First-principles data

Q: What does TM give for Se replacing Sb (site 1 of 4) in monoclinic Al6NAsSb4 [C2] (1 in 16) (remark: doubtful: it includes the strain energy of another functional's geometry)?
A: The substitution energy is -1.39 eV.

Q: What does r2SCAN give for W replacing vanadium in A15 V3Pt (1 in 24)?
A: The density of states within about 0.4 eV of the Fermi level is 1.151 states/eV per atom.

Task: estimate the r2SCAN result for orthorhombic intermetallic Sc6FeZn5 [Immm].
Answer: computed band gap 0.00 eV

Q: What does HSE12 give for the (010) facet of monoclinic Sr2UCu2S5 (strontium uranium copper sulfide) [C2/m] (3.9 Å film)?
A: The electron affinity is 2.11 eV.

Task: estimate the LDA result for rhombohedral intermetallic IrPd3Al4 [R3].
Answer: density of states within about 0.4 eV of the Fermi level 0.386 states/eV per atom

Task: estimate the HSE06 result for the (001) facet of orthorhombic Hf2TaNbGe2 (hafnium tantalum niobium germanide) [Immm] (22.0 Å film).
Answer: work function 3.13 eV

Task: estimate the BEEF-vdW result for the (001) facet of monoclinic CsTiTe2 (cesium titanium telluride) [C2/c] (11.8 Å film).
Answer: electron affinity 4.12 eV

Task: estimate the PBEsol result for the (100) facet of orthorhombic SrMgSi (strontium magnesium silicide) [Pnma] (15.5 Å film).
Answer: surface energy 1.18 J/m2